Computed values

[r2SCAN+SOC] hexagonal AuIn (P6_3/mmc), Pb substituting for In, 1 in 16: electronic density of states near the Fermi level (within about 0.4 eV) = 0.376 states/eV per atom